Compound  Symmetry  Method  ΔH$_{mix}$ relative to MoPt$_2$ (P6/mmm) and WPt$_2$ (P6/mmm) [meV/atom]
MoWPt4  P6/mmm  PET-OMat-S (machine-learned potential)  -1.050